Computed values

Sc2TiO5 [Cmc2_1, orthorhombic]
functional: r2SCAN
flatness of the crystal's equilibrium form: 1.2
percentage of total facet area from the dominant form in the equilibrium morphology: 46 %
weighted surface energy of the Wulff shape: 1.001 J/m²
sphericity Ψ of the equilibrium particle shape: 0.86